First-principles data

When an O atom (bonded to 3 In; to 4 In without the defect; 3.82 Å from the defect) at interstitial H (charge -1; as a hydroxyl; nearest metals In at 2.6 Å, In at 2.8 Å, In at 2.8 Å, In at 2.8 Å and In at 2.8 Å) in amorphous In-Zn oxide (In:Zn = 5:1) is calculated with DFT (r2SCAN) (remark: not checked against measurements; a learned potential made the glass; it may ionize in a larger cell; metals trap two of the electrons, and in HSE06 such forms are almost never as stable as charge +1; includes a lasting rearrangement of the glass; without the cell's charged background, about 0.2 eV higher per unit of positive charge; with the core hole its sign may differ), the O 1s binding energy shift in the initial-state approximation, relative to the O mean in the pristine film is -0.69 eV and the defect-induced initial-state shift in the O 1s binding energy of the same atom is -0.87 eV. We ran rev-vdW-DF2 on the elementary step Ta(CH$_3$)$_3$Cl$_2$* ⟶ Ta(CH$_3$)$_2$Cl$_2$* + CH$_3$* on Al$_3$Ta(110) (Al termination) precovered with 7.2 CH$_3$/nm² (slab cell with a surface area of 1.4 nm²) (remark: this method missed its lab check on clean surfaces' barriers; the layer has a lower arrangement that the search missed; the barrier may be too high, as the path starts above the reactants' lowest state; the layer rearranges into a higher form than its reference, and a lower one may exist; a lower path may have been missed; only an estimate, as no saddle converged; DFT didn't follow the whole path) and found that its activation energy from the adsorbed reactant is 1.41 eV and its transition-state energy relative to the gas-phase reactant is 1.06 eV. When Sn diffusion along the Σ5 (210)[001] symmetric tilt grain boundary in fcc Rh is calculated with DFT (r2SCAN) (remark: this method missed its lab check), the segregation energy, E$_{seg}$, with respect to the most stable bulk site in Rh (negative for attraction) is -0.59 eV. When one N2 molecule in amorphous MgAl2O4 (at one cell's lowest site, centred 2.54 Å from the nearest atom of the undisturbed glass, closest contact N to Mg 2.45 Å, at rest) is calculated with r²SCAN+rVV10 (remark: a learned potential made the glass), the atoms-in-molecules (AIM) net molecular charge is -0.13 e, the guest molecule bond length is 1.111 Å, the greatest distance moved by any atom of the glass is 0.17 Å and the glass-network distortion energy ΔE$_{dist}$ is 0.16 eV. We ran r²SCAN+rVV10 with HSE06 band edges on a chromium-on-magnesium substitution ($\mathrm{Cr_{Mg}}$) in ordered Mg$_{0.75}$Cd$_{0.25}$Te in P-43m (alloy with an ordered atomic arrangement) (remark: this method missed its lab check on levels) and found that its ZPL for capture of a valence-band hole (initial charge state -1) is 1.88 eV, its reorganisation energy λ for hole capture by a centre of charge -1 is 0.21 eV, its average vibrational quantum for hole capture by a center of charge -1 is 22 meV, its lower-bound estimate of the Huang–Rhys parameter S for hole trapping in charge state -1 is 9.6, its classical barrier height E$_b$ for nonradiative h⁺ capture at q = -1 is 3.31 eV and its emission FWHM at room temperature for hole capture in charge state -1 is 0.25 eV. We ran rev-vdW-DF2 on the band of the Si-O stretch of OH bonded to Si (mixed with the motion of the slab's own bonds; one mode per cell) at the reacting site before the step O-H* + O-Hf(OMe)3* → (O)2Hf(OMe)2* + MeOH (earlier: Hf(OMe)4 monomer binds at O-H and loses OMe as MeOH) on OH-terminated amorphous SiO$_2$ (4.1 OH nm⁻²) (1.5 nm² per periodic cell) (remark: not checked against measurements; one small patch, and a learned potential made the glass) and found that its infrared intensity per cell for polarization perpendicular to the surface is 20 km/mol. When a selenium-on-oxygen substitution ($\mathrm{Se_{O}}$) in paratellurite (tellurium dioxide) is calculated with DD-RSH-CAM (remark: the host's gap may be too wide), the transition level (0/2+) above E$_v$ is 1.80 eV, the transition level (0/2+) below E$_c$ is 3.17 eV, the transition level (2-/0) above E$_v$ is 3.63 eV and the transition level (2-/0) below E$_c$ is 1.34 eV. When a Cl atom (bonded to Ga, and to Hf of the surface) of intact adsorbed GaCl3 on amorphous HfO$_2$ surface at a coverage of 6.7 OH per nm² (coverage = 0.84/nm2) is calculated with r²SCAN ΔSCF on r²SCAN+rVV10 geometries (remark: its lab check passed, but had no case like this; one small patch, and a learned potential made the glass; a bond of the surface opens), the Cl 2p3/2 binding energy (referenced to the vacuum level of the adsorbate-free surface, calibrated to one measured line) is 203.69 eV. We ran ωB97M-V/SMD//B3LYP-D4 with no outer waters and a literature proton hydration energy on the aqueous equilibrium [Cu(C10H12N2O8)]²⁻ + H2O ⇌ [Cu(C10H12N2O8)(OH)]³⁻ + H⁺ (ligand, in any protonation state: ethylenediaminetetraacetate) (remark: this method missed its lab check; the method's mean absolute error on like measurements is 4.1 log units) and found that its acid ionization constant (pK_a) at 25 °C is 17.1 and its Δ$_r$G⦵(25 °C) is 97.7 kJ/mol. When the reaction In(CH3)3(g) → In(CH3)2* + CH3* (dissociative adsorption) at neighbouring atoms of two dimers in one row (bare Si and bare Si) on otherwise H-covered Si(001)-2×1 (2.36 nm² cell) is calculated with ωB97M-V//r²SCAN+rVV10 (remark: not checked against measurements), the reaction energy relative to the separated reactants is -3.60 eV. We ran DFT-PBEsol on wurtzite-type GaN with beryllium substituted on 4.17% and zirconium on 4.17% of the cation sites (no applied stress, one quasirandom Ga$_{44}$Be$_2$Zr$_2$N$_{48}$ supercell, lowest-energy route found for polarity inversion of 48 f.u., path unconstrained) (remark: not checked against measurements) and found that its ferroelectric switching barrier is 106.6 meV per formula unit. When an O atom (neighbours Ga at 1.99 Å (which has 4 O), Zn at 2.09 Å (4 O), In at 2.17 Å (5 O), Ga at 2.24 Å (6 O), In at 2.58 Å (5 O); 2.97 Å from the defect) at an O vacancy holding one H (charge 0; as H on metal; the missing O was bonded to 1 In, 1 Ga and 1 Zn; nearest metals In at 1.9 Å, Ga at 1.9 Å, Zn at 2.3 Å, Ga at 3.5 Å and Ga at 3.7 Å) in amorphous 1:4:1 indium-gallium-zinc oxide is calculated with HSE06 on r²SCAN geometries (remark: a learned potential made the glass; it may ionize in a larger cell; this form is never the stable one in HSE06), the s-orbital spin population in the atom's PAW sphere is 0.016 electrons and the p-projected spin density integrated over the atomic PAW sphere is 0.051 electrons. When CH$_3$ on Al/Ni-terminated NiAl(110) with 3.0 Me-amd nm⁻² preadsorbed (1.64 nm² cell, Me-amd: N,N'-dimethylacetamidinate) is calculated with r²SCAN+rVV10//rev-vdW-DF2 (remark: the same calculation in rev-vdW-DF2 missed its lab check on clean surfaces), the adsorption energy (negative values indicate binding) is -1.64 eV. We ran RPBE on r²SCAN geometries on calcium diffusion via vacancies in titanium disilicide (TiSi$_2$) in Cmcm (on the Si site, paired with a V_Si, axes a < c < b) (remark: not checked against measurements; activation energies built on it missed their lab check) and found that its diffusion barrier along [100] is 1.74 eV, its upper-bound migration barrier for diffusion in the (010) plane is 1.86 eV, its upper-bound activation energy for migration in three dimensions is 3.05 eV and its maximum saddle-point energy of the dopant-moving jumps, with the lowest dopant–vacancy pair as zero is 1.74 eV. When wurtzite GaN with Ca on 25% of the cation sites and Nb on 12.5% of the cation sites (stress-free, one quasi-random Ga30Ca12Nb6N48 cell) is calculated with r²SCAN+rVV10, the effective coordination number around Ga is 3.7, the average bond distance of Ga to its bonded neighbors is 1.959 Å, the effective coordination number around Nb is 3.9, the average bond distance of Nb to its bonded neighbors is 1.956 Å, the effective coordination number around Ca is 3.9 and the average bond distance of Ca to its bonded neighbors is 2.270 Å. When a tin-on-aluminum substitution ($\mathrm{Sn_{Al}}$) in corundum (aluminum oxide) (N↑ − N↓ equivalent to 1 μB at q = 0 and 0 μB at q = -1) is calculated with DFT (r2SCAN) (remark: one charge is never the lowest (negative U); this method missed its lab check), the acceptor level (-/0) above E$_v$ is 4.98 eV and the acceptor level (-/0) below E$_c$ is 2.17 eV.